First-principles data

PBE run on sodium barium silicide Na2BaSi4 in Ima2, orthorhombic, Sr_Na center (13-fold site), 1 out of 8 finished: lattice constant a = 9.693 Å, b-axis lattice constant = 17.62 Å, c = 8.563 Å, average distance from the dopant site to its 13 nearest neighbors = 3.594 Å, per-atom volume change ΔV/V0 = -1.456 %
PBE run on zinc telluride ZnTe in I-4m2, tetragonal, Cl_Te center, doped with 6.25% chlorine and biaxially strained by +1.2% in the (001) plane finished: lattice constant a = 4.423 Å, c = 6.064 Å, average distance from the dopant site to its 4 nearest neighbors = 2.719 Å, per-atom volume change ΔV/V0 = -0.005 %